First-principles data

TaVSn2S6TeSe (space group P3m1) (+2.4% (0001) biaxial strain) was studied in rVV10, where its electronic density of states near the Fermi level (within about 0.4 eV) equals 0.436 states/eV per atom, its spin polarization ratio near the Fermi energy equals 37.74 %, its highest spin magnetic moment among all atomic sites equals 1.210 Bohr magnetons, its E_strained − E_unstrained equals 10.69 meV per atom and its average in-plane normal stress (+ tensile, − compressive) equals 2.894 GPa.

Cu3S2Se (space group P-6m2) (uniaxial strain ε = -1.2% along [0001]) was studied in GGA-PBEsol, where its electronic density of states near the Fermi level (within about 0.4 eV) equals 0.312 states/eV per atom and its E_strained − E_unstrained equals 1.562 meV per atom.

WMo2N3 (space group P-3m1) (-2% uniaxial strain along [1-100]) was studied in GGA-PBEsol, where its electronic density of states near the Fermi level (within about 0.4 eV) equals 0.453 states/eV per atom, its E_strained − E_unstrained equals 6.882 meV per atom and its stress along the uniaxial loading direction (positive for tension) equals -11.20 GPa.

Within GGA-PBEsol, Hf2ZrNbO8 (space group Pmm2) (uniaxial strain ε = +1% along [100]) (remark: doubtful) is found to have an electronic density of states near the Fermi level (within about 0.4 eV) of 0.255 states/eV per atom.

Within RPBE, Ru11Ni (space group Pmm2) is found to have an electronic density of states near the Fermi level (within about 0.4 eV) of 0.981 states/eV per atom.

Hf2ZrC3 (space group Fmmm) was studied in LAK, where its electronic density of states near the Fermi level (within about 0.4 eV) equals 0.109 states/eV per atom.

Within LDA, TaSi5C3Ge3 (space group P3m1) is found to have an electronic density of states near the Fermi level (within about 0.4 eV) of 0.274 states/eV per atom.

Within r²SCAN+rVV10, CaMgTe2Se8 (space group I-4) (under 8 GPa) is found to have an electronic density of states near the Fermi level (within about 0.4 eV) of 0.376 states/eV per atom.